According to rVV10, a neutral Te vacancy defect (Vac_Te) in NbZrSe₂Te₂ [P2/m] (simulation box of 24 atoms) has a mean density of states in a window of roughly ±0.4 eV centred on E_F of 0.576 states/eV per atom. At the HSE06 level, Co2TeO3Cl2 [P21/m] shows a magnetic moment of 0.8 μB per atom. At the optB88-vdW level, the ordered Si₀.₅Sn₀.₅(100) surface [C2] (3.8-Å-thick slab passivated with hydrogen) shows an E_vac − E_CBM of 2.8 eV. According to r²SCAN, the Ga₃NiRh₂Hf₃(10-10) surface [P-62m] (film 6.1 angstroms in thickness) has a computed energy gap of 0.0 eV.